Computed values

| compound | symmetry | theory | net magnetic moment [μB/atom] |
|---|---|---|---|
| tetragonal Sn2ZnV2 | No. 139 | r2SCAN meta-GGA | 0.0 |